Simulation summary

| Crystal | Space group | Theory | Remark | Mixing energy relative to ScFeCo$_2$C and ScCuCo$_2$C in the P4/mmm structure [meV atom⁻¹] |
|---|---|---|---|---|
| Sc2FeCuCo4C2 | I4/mmm | rev-vdW-DF2 | doubtful: the cell and its end members may not have kept one structure | -5.653 |